According to r2SCAN+rVV10, the 155Gd Mössbauer spectrum of Cs3GdP2S8 in P21 has an isomer shift against a source in SmPd3 (Gd) of 0.60 mm/s, a quadrupole coupling (Gd) of -4.08 mm/s, a field gradient Vzz (Gd) of -9.27 ×10²¹ V/m² and a field gradient's asymmetry (Gd) of 0.21.